{"compound": "double perovskite Sr2ScTaO6", "space_group": "P2_1/c", "method": "r²SCAN", "ρ [g/cm³]": 6.30, "energy relative to competing phases [meV atom⁻¹]": -76, "atomisation energy per atom [eV per atom]": 6.76}
{"compound": "Ag2CdSnS4", "space_group": "Pm", "system": "start: HSE06", "method": "G0W0 from HSE06", "minimum direct G0W0 band gap (HSE06 starting point) [eV]": 0.76, "smallest vertical gap relative to the band gap E_g, both from HSE06-based G₀W₀ [eV]": 0.00}
{"compound": "HfCoZn", "space_group": "Imma", "method": "r²SCAN", "ρ [g/cm³]": 11.30, "energy relative to competing phases [meV atom⁻¹]": 78, "atomisation energy per atom [eV per atom]": 4.42, "density of states at the Fermi energy [per eV per atom]": 0.60}
{"compound": "Zr2Mo2C3", "space_group": "C2/m", "method": "r²SCAN", "ΔH_f [eV per atom]": -0.6}
{"compound": "GaGe2Sb", "space_group": "I-42d", "method": "r2SCAN+rVV10", "incompressibility [GPa]": 60}
{"compound": "CdBeTe2", "space_group": "I-42d", "method": "HSE06+D3", "ΔH_f [eV per atom]": -0.4}
{"compound": "Pd4AlSi", "space_group": "Pmc2_1", "method": "r²SCAN", "ρ [g/cm³]": 9.30, "energy relative to competing phases [meV atom⁻¹]": 1, "atomisation energy per atom [eV per atom]": 4.87, "density of states at the Fermi energy [per eV per atom]": 0.21}
{"compound": "LiMg2GaS4(110)", "space_group": "I-42m", "method": "r2SCAN+rVV10", "ionization potential (semilocal DFT) [eV]": 6.78, "EA (semi-local DFT) [eV]": 2.94}
{"compound": "DyNbO4(001)", "space_group": "I4_1/a", "method": "the study of adsorption in HSE06+D4 (starting from r2SCAN's structures)", "ΔE_ads(OH) at the HSE06-D4 level [eV]": 1.652}
{"compound": "AgBSe2", "space_group": "I-42d", "system": "Zn on B's site", "method": "the study of a defect (r2SCAN, against HSE06's band edges)", "defect formation energy at mid-gap under the most favorable growth conditions [eV]": -0.42}
{"compound": "melilite-type Y2Be2GeO7", "system": "V_Be^×", "method": "r²SCAN", "change in net magnetic moment per vacancy [μ_B]": 0.00}
{"compound": "L12 Ag3In(221)", "method": "r²SCAN", "surface energy γ [J/m2]": 0.8}
{"compound": "ZrCuZn5", "space_group": "Pnma", "method": "r²SCAN", "V/N [Å³/atom]": 15}
{"compound": "In2GaP3(101)", "space_group": "I-4m2", "method": "r²SCAN", "remark": "may be polar", "surface energy γ [J/m2]": 1.0}
{"compound": "Zr3NbC4", "space_group": "R-3m", "system": "Ga_i", "method": "r²SCAN", "remark": "with one C atom pushed out of its site, with the framework broken", "Ga binding energy (one added atom) [eV]": -4.97}
{"compound": "Ga3SiCN3(013)", "space_group": "Pm", "method": "r²SCAN", "surface energy γ [J/m2]": 2.2}